| Compound | Case | Method | Result |
|---|---|---|---|
| gas-phase ligand exchange Ir(hfac)(CO)2 + Zn(C2H5)2 → Ir(C2H5)(CO)2 + Zn(C2H5)(hfac) | hfac: hexafluoroacetylacetonate | ωB97X-D3(BJ) | transition-state entropy at 298 K and 1 bar (relative to the separated reactants, singlet path) -188.9 J/(mol K); zero-point contribution to the transition-state enthalpy (relative to the separated reactants, singlet path) 0.7 kJ/mol |
| gas-phase ligand-exchange reaction NiCl2 + SiH2Cl2 → NiHCl + SiHCl3 | - | ωB97X-D3(BJ) (ωB97X-V for some structures) | transition-state entropy at 298 K and 1 bar (relative to the separated reactants, triplet path, step 1 of 2) -154.6 J/(mol K); zero-point contribution to the transition-state enthalpy (relative to the separated reactants, triplet path, step 1 of 2) 4.1 kJ/mol |